First-principles data

Formula	Space group	Functional	Result
BaMgS2O8	R-3, No. 148	DFT-PBEsol	shear modulus (Hill average) 34.93 GPa; Young's modulus (Hill average) 86.55 GPa; elastic constant C11 117.3 GPa; elastic constant C12 30.86 GPa; elastic constant C13 37.52 GPa
Cs2NaInBr3Cl3	Fmm2, No. 42	MACE-MPA-0 (machine-learned potential)	shear modulus (Hill average) 9.24 GPa; Young's modulus (Hill average) 23.19 GPa; highest zone-centre vibration of the computed cell 233.3 cm⁻¹; Poisson's ratio (Hill average) 0.255; longitudinal speed of sound in a polycrystal 2.766 km/s; transverse speed of sound in a polycrystal 1.586 km/s
InAlSe3	R32	PET-OMAD-S (machine-learned potential)	shear modulus (Hill average) 26.54 GPa; Young's modulus (Hill average) 70.91 GPa; elastic constant C11 116.7 GPa; elastic constant C12 59.81 GPa; elastic constant C13 46.15 GPa; elastic constant C33 111.1 GPa
ScPdCu	Cmcm	PET-OMat-S (machine-learned potential)	shear modulus (Hill average) 36.57 GPa; Young's modulus (Hill average) 98.82 GPa; Poisson's ratio (Hill average) 0.351; longitudinal speed of sound in a polycrystal 4.719 km/s; transverse speed of sound in a polycrystal 2.260 km/s; elastic Debye temperature 296.5 K
Ni3As2O8	P-1, No. 2	DFT-PBEsol	shear modulus (Hill average) 40.66 GPa; Young's modulus (Hill average) 107.1 GPa; largest spin moment on one atom 1.533 μB; Poisson's ratio (Hill average) 0.317; longitudinal speed of sound in a polycrystal 5.499 km/s; transverse speed of sound in a polycrystal 2.849 km/s
scandium yttrium nitride (Sc3Y2N5)	I4/mmm, No. 139	PET-OMAD-S (machine-learned potential)	shear modulus (Hill average) 140.5 GPa; Young's modulus (Hill average) 334.3 GPa; elastic constant C11 364.2 GPa; elastic constant C12 91.82 GPa; elastic constant C13 82.74 GPa; elastic constant C33 372.7 GPa
barium strontium gold arsenide (BaSrAuAs)	F-43m, No. 216	PET-MAD-S 1.6 (machine-learned potential)	shear modulus (Hill average) 23.05 GPa; Young's modulus (Hill average) 58.40 GPa; elastic constant C11 91.23 GPa; elastic constant C12 16.96 GPa; elastic constant C44 16.58 GPa; Poisson's ratio (Hill average) 0.267
TaNi	P4/nmm	PET-OMat-S (machine-learned potential)	shear modulus (Hill average) 70.47 GPa; Young's modulus (Hill average) 189.5 GPa; elastic constant C11 260.8 GPa; elastic constant C12 217.2 GPa; elastic constant C13 138.3 GPa; elastic constant C33 323.9 GPa
InAl5As4Sb2	P3m1	DFT-PBEsol	shear modulus (Hill average) 29.06 GPa; Young's modulus (Hill average) 75.12 GPa; elastic constant C11 99.94 GPa; elastic constant C12 43.19 GPa; elastic constant C13 33.52 GPa; elastic constant C33 123.6 GPa
intermetallic Ba2CaBi2	P-3m1, No. 164	PET-OMAD-S (machine-learned potential)	shear modulus (Hill average) 10.02 GPa; Young's modulus (Hill average) 26.53 GPa; elastic constant C11 39.60 GPa; elastic constant C12 23.94 GPa; elastic constant C13 14.07 GPa; elastic constant C33 42.90 GPa
rubidium potassium silver selenide (RbKAg2Se2)	P-3m1, No. 164	PET-OMat-S+D3(BJ) (machine-learned potential)	shear modulus (Hill average) 17.88 GPa; Young's modulus (Hill average) 44.92 GPa; elastic constant C11 80.21 GPa; elastic constant C12 36.37 GPa; elastic constant C13 13.79 GPa; elastic constant C33 30.39 GPa
Cd3Zn2STe4	R3m, No. 160	PET-OMAD-S+D3(BJ) (machine-learned potential)	shear modulus (Hill average) 15.71 GPa; Young's modulus (Hill average) 42.74 GPa; elastic constant C11 75.26 GPa; elastic constant C12 37.90 GPa; elastic constant C13 36.65 GPa; elastic constant C33 86.09 GPa